Co2CuIn (space group No. 123) was studied in GGA-PBEsol (remark: doubtful: it relaxed to a cell whose proportions differ from the given one's by over 8%), where its average DOS within approximately ±0.2 eV of the Fermi level equals 1.492 states/eV per atom, its average Fermi velocity equals 1.770 10⁵ m/s, its spin polarization near the Fermi level equals -76.11 % and its largest atomic spin magnetic moment equals 1.171 μ_B.
TiCoSi (space group No. 216) was studied in GGA-PBEsol, where its average DOS within approximately ±0.2 eV of the Fermi level equals 1.883 states/eV per atom, its average Fermi velocity equals 1.505 10⁵ m/s, its polycrystalline shear modulus in the Voigt-Reuss-Hill approximation equals 52.46 GPa, its Young's modulus (Voigt–Reuss–Hill average) equals 143.0 GPa, its second-order elastic constant C11 equals 260.3 GPa and its second-order elastic constant C12 equals 130.4 GPa.
Within vdW-DF3-opt1, ZnAl5 (space group No. 65) is found to have an average DOS within approximately ±0.2 eV of the Fermi level of 0.347 states/eV per atom.
Nb2MoTe6 (space group C2/m) was studied in LDA (remark: doubtful), where its average DOS within approximately ±0.2 eV of the Fermi level equals 0.349 states/eV per atom.
Within r²SCAN, YNi4Cd (space group No. 216) (+0.5% (001) biaxial strain) is found to have an average DOS within approximately ±0.2 eV of the Fermi level of 0.668 states/eV per atom, an E_strained − E_unstrained of 0.452 meV/atom and an average in-plane normal stress (+ tensile, − compressive) of 1.146 GPa.
Within TM, CeTeF (space group No. 194) is found to have an average DOS within approximately ±0.2 eV of the Fermi level of 1.947 states/eV per atom, a spin polarization near the Fermi level of 99.54 % and a largest atomic spin magnetic moment of 0.957 μ_B.
Fe2O (space group No. 164) was studied in WC, where its average DOS within approximately ±0.2 eV of the Fermi level equals 0.852 states/eV per atom, its average Fermi velocity equals 2.297 10⁵ m/s, its spin polarization near the Fermi level equals -82.39 % and its largest atomic spin magnetic moment equals 3.097 μ_B.
Within rMS-RPBEl, L21 ZrPd2In is found to have an average DOS within approximately ±0.2 eV of the Fermi level of 0.645 states/eV per atom and an average Fermi velocity of 4.340 10⁵ m/s.
Within LDA, NpRh2Ge2 (space group No. 139) (uniaxial strain ε = +4.5% along [001]) is found to have an average DOS within approximately ±0.2 eV of the Fermi level of 2.011 states/eV per atom, a spin polarization near the Fermi level of 76.33 %, a largest atomic spin magnetic moment of 3.565 μ_B, an E_strained − E_unstrained of 17.80 meV/atom and a uniaxial stress (tension positive) of 7.520 GPa.
WCo3Si5 (space group No. 119) (+1.6% (001) biaxial strain) was studied in r²SCAN, where its average DOS within approximately ±0.2 eV of the Fermi level equals 0.264 states/eV per atom, its E_strained − E_unstrained equals 6.400 meV/atom and its average in-plane normal stress (+ tensile, − compressive) equals 4.995 GPa.
Within rVV10, LaCuGe (space group P-6m2) (on the lattice of UCuGe) is found to have an average DOS within approximately ±0.2 eV of the Fermi level of 0.577 states/eV per atom and an average Fermi velocity of 3.137 10⁵ m/s.
TiWMn4 (space group No. 216) was studied in GGA-PBEsol, where its average DOS within approximately ±0.2 eV of the Fermi level equals 1.582 states/eV per atom.
Within GGA-PBEsol, Ag3Cu2NiSn2 (space group No. 160) (12 GPa) is found to have an average DOS within approximately ±0.2 eV of the Fermi level of 0.298 states/eV per atom.
Cd5S2Se2Te (space group No. 12) was studied in GGA-PBEsol, where its average DOS within approximately ±0.2 eV of the Fermi level equals 0.134 states/eV per atom.
LaYFe2CSi2 (space group Cm) (+2.4% uniaxial strain along [010], other dimensions held) was studied in r²SCAN, where its average DOS within approximately ±0.2 eV of the Fermi level equals 0.427 states/eV per atom, its E_strained − E_unstrained equals 7.393 meV/atom and its uniaxial stress (tension positive) equals 5.821 GPa.
C15 TaCo2 (space group Fd-3m) was studied in r²SCAN, where its average DOS within approximately ±0.2 eV of the Fermi level equals 0.778 states/eV per atom, its spin polarization near the Fermi level equals 24.42 %, its polycrystalline shear modulus in the Voigt-Reuss-Hill approximation equals 104.0 GPa, its Young's modulus (Voigt–Reuss–Hill average) equals 271.3 GPa, its second-order elastic constant C11 equals 334.8 GPa and its second-order elastic constant C12 equals 178.8 GPa.
Within r²SCAN, MgLu3Rh3Zn2 (space group No. 38) (in the unit cell of MgY3Rh3Zn2) is found to have an average DOS within approximately ±0.2 eV of the Fermi level of 0.475 states/eV per atom.
ZrIrSi (space group No. 189) was studied in r²SCAN, where its average DOS within approximately ±0.2 eV of the Fermi level equals 0.322 states/eV per atom.
Within GGA-PBEsol, La4Co2ZnCd2 (space group Pm) (+3% biaxial strain in the (001) plane) is found to have an average DOS within approximately ±0.2 eV of the Fermi level of 0.811 states/eV per atom, an E_strained − E_unstrained of 8.460 meV/atom and an average in-plane normal stress (+ tensile, − compressive) of 1.976 GPa.
Within GGA-PBEsol, tetragonal CsO2 (space group No. 139) (+1.2% (001) biaxial strain) (remark: doubtful: the average over energy may be far from the value at the Fermi level itself, and can even change the other way) is found to have an average DOS within approximately ±0.2 eV of the Fermi level of 2.201 states/eV per atom.
PdTaNbTe6 (space group No. 8) was studied in rVV10, where its average DOS within approximately ±0.2 eV of the Fermi level equals 0.296 states/eV per atom.
Sc2SbSe (space group No. 166) (-3.6% (11-20) biaxial strain) was studied in r2SCAN-L, where its average DOS within approximately ±0.2 eV of the Fermi level equals 0.497 states/eV per atom and its average Fermi velocity equals 4.759 10⁵ m/s.
PtAl4Si (space group No. 123) was studied in GGA-PBEsol, where its average DOS within approximately ±0.2 eV of the Fermi level equals 0.271 states/eV per atom.
Within GGA-PBEsol, CaAuBi (space group No. 186) (+3% (0001) biaxial strain, out-of-plane dimension fixed) is found to have an average DOS within approximately ±0.2 eV of the Fermi level of 0.176 states/eV per atom, an E_strained − E_unstrained of 21.61 meV/atom and an average in-plane normal stress (+ tensile, − compressive) of 4.209 GPa.
Within mBEEF, ScBi (space group No. 221) is found to have an average DOS within approximately ±0.2 eV of the Fermi level of 1.388 states/eV per atom.
Within HISS, Fe5CoRh2 (space group No. 139) (-2.25% (001) biaxial strain) is found to have an average DOS within approximately ±0.2 eV of the Fermi level of 0.150 states/eV per atom, a spin polarization near the Fermi level of 11.41 % and a largest atomic spin magnetic moment of 3.386 μ_B.
La2Ni3 (space group No. 64) (uniaxial strain ε = +2% along [001]) was studied in GGA-PBEsol, where its average DOS within approximately ±0.2 eV of the Fermi level equals 0.840 states/eV per atom, its E_strained − E_unstrained equals 0.911 meV/atom and its uniaxial stress (tension positive) equals 0.857 GPa.
MnCo2InN (space group No. 123) (uniaxial strain ε = -0.8% along [001]) was studied in r²SCAN, where its average DOS within approximately ±0.2 eV of the Fermi level equals 0.453 states/eV per atom, its spin polarization near the Fermi level equals -55.16 % and its largest atomic spin magnetic moment equals 3.314 μ_B.
UFe3B2 (space group No. 191) (+1.5% (0001) biaxial strain) was studied in GGA-PBEsol, where its average DOS within approximately ±0.2 eV of the Fermi level equals 0.750 states/eV per atom, its E_strained − E_unstrained equals 7.550 meV/atom and its average in-plane normal stress (+ tensile, − compressive) equals 7.537 GPa.
Within LDA, TaPtSe4 (space group P-3m1) is found to have an average DOS within approximately ±0.2 eV of the Fermi level of 0.386 states/eV per atom.
Within LDA, HfPdNiGa (space group No. 216) is found to have an average DOS within approximately ±0.2 eV of the Fermi level of 0.625 states/eV per atom and an average Fermi velocity of 3.960 10⁵ m/s.
Within HSE12s, Ca8Co (space group No. 225) (under uniaxial strain of +1.5% in the [110] direction, other dimensions fixed) (remark: doubtful) is found to have an average DOS within approximately ±0.2 eV of the Fermi level of 0.617 states/eV per atom.